crystal, symmetry, case, theory, remark, a_iso(⁶⁷Zn) [MHz], ⁶⁷Zn anisotropic hyperfine constant b (A∥ = a + 2b) [MHz]
wurtzite zinc monoxide, No. 186, "complex of a N-for-O substitution and a N-for-O substitution, charge +1, spin 1/2, about C1 symmetry, nucleus: Zn with 2 O at 1.98 to 2.00 Å, 1 N at 2.10 Å and 1 Zn at 2.57 Å, 2.81 Å from the atom with the most spin", HSE06, this charge is never the stable one; the isotropic part lacks core polarization, 10.9, 4.70